Calculated properties

Compound; Space group; System; Method; Remark; Result
alpha-Al2O3; -; cobalt dopant on an aluminum site, net spin 0 μB at charge 0 and 1 μB at charge -1, in a metastable form at charge -1; r2SCAN; "a lower electronic state was found; such values missed their lab check"; "reorganisation energy λ for q = 0, starting at the q = -1 equilibrium geometry 1.35 eV; HR factor, q = 0, starting at the q = -1 geometry 18; effective phonon energy ħΩ in charge state 0, along the 0/-1 configuration coordinate 66 meV; reorganisation energy λ for q = -1, starting at the q = 0 equilibrium geometry 1.41 eV; HR factor, q = -1, starting at the q = 0 geometry 20; effective phonon energy ħΩ in charge state -1, along the 0/-1 configuration coordinate 63 meV"
AlN; -; platinum dopant on an aluminum site, net spin 2 μB at charge +1 and 3 μB at charge 0; HSE06; such values missed their lab check; "reorganisation energy λ for q = +1, starting at the q = 0 equilibrium geometry 0.74 eV; HR factor, q = +1, starting at the q = 0 geometry 28; effective phonon energy ħΩ in charge state +1, along the +1/0 configuration coordinate 21 meV; reorganisation energy λ for q = 0, starting at the q = +1 equilibrium geometry 0.89 eV; HR factor, q = 0, starting at the q = +1 geometry 32; effective phonon energy ħΩ in charge state 0, along the +1/0 configuration coordinate 23 meV"
β-Ga2O3; C2/m; zirconium–vacancy defect pair (Zr_Ga–Va_Ga), on the Ga site with 4 O neighbours at a mean 1.84 Å and the Ga site with 6 O neighbours at a mean 2.00 Å, net spin 1 μB at charge -1 and 0 μB at charge -2, in a metastable form at charge -1 and -2; HISS; "one charge is never the lowest (negative U); such values missed their lab check"; "reorganisation energy λ for q = -1, starting at the q = -2 equilibrium geometry 1.39 eV; HR factor, q = -1, starting at the q = -2 geometry 33; effective phonon energy ħΩ in charge state -1, along the -1/-2 configuration coordinate 37 meV; reorganisation energy λ for q = -2, starting at the q = -1 equilibrium geometry 1.42 eV; HR factor, q = -2, starting at the q = -1 geometry 31; effective phonon energy ħΩ in charge state -2, along the -1/-2 configuration coordinate 41 meV"
HfZrO4; Pc; interstitial N, net spin 0 μB at charge +5 and 1 μB at charge +4, in a metastable form at charge +5; r2SCAN; "one charge is never the lowest (negative U); an unsure charge correction; one charge would lose its carrier to a band; a lower structure may be missing; from an extrapolated curve; such values missed their lab check"; "reorganisation energy λ for q = +5, starting at the q = +4 equilibrium geometry 1.29 eV; HR factor, q = +5, starting at the q = +4 geometry 33"
cubic Y2O3; -; fluorine dopant on an oxygen site, net spin 0 μB at charge +1 and 1 μB at charge 0; r2SCAN; "from an extrapolated curve; such values missed their lab check"; "reorganisation energy λ for q = 0, starting at the q = +1 equilibrium geometry 1.16 eV; HR factor, q = 0, starting at the q = +1 geometry 31"
beta-Si3N4; -; vacancy–hydrogen defect pair (Va_N–H_i), on the N site with 3 Si neighbours at a mean 1.73 Å, net spin 0 μB at charge +2 and 1 μB at charge +1; HISS; "one charge is never the lowest (negative U); such values missed their lab check"; "reorganisation energy λ for q = +2, starting at the q = +1 equilibrium geometry 1.71 eV; reorganisation energy λ for q = +1, starting at the q = +2 equilibrium geometry 1.68 eV"
4H-SiC; P6_3mc; magnesium–vacancy defect pair (Mg_Si–Va_Si), on the quasi-cubic site of Si and the quasi-cubic site of Si, net spin 1 μB at charge -1 and 2 μB at charge -2, in a metastable form at charge -2; DD-r2SCAN; "the same atoms are lower as another defect; may be a broken-symmetry spin state; the spin is unsure; the pair isn't bound at some charges; such values missed their lab check"; "reorganisation energy λ for q = -1, starting at the q = -2 equilibrium geometry 0.50 eV; reorganisation energy λ for q = -2, starting at the q = -1 equilibrium geometry 0.71 eV"
AlAs; -; vacant aluminum site, net spin 2 μB at charge +1 and 3 μB at charge 0, in a metastable form at charge +1; HISS; "the same atoms are lower as another defect; may be a broken-symmetry spin state; the spin is unsure; such values missed their lab check"; "reorganisation energy λ for q = +1, starting at the q = 0 equilibrium geometry 0.26 eV; HR factor, q = +1, starting at the q = 0 geometry 20; effective phonon energy ħΩ in charge state +1, along the +1/0 configuration coordinate 12 meV; reorganisation energy λ for q = 0, starting at the q = +1 equilibrium geometry 0.27 eV; HR factor, q = 0, starting at the q = +1 geometry 21; effective phonon energy ħΩ in charge state 0, along the +1/0 configuration coordinate 11 meV"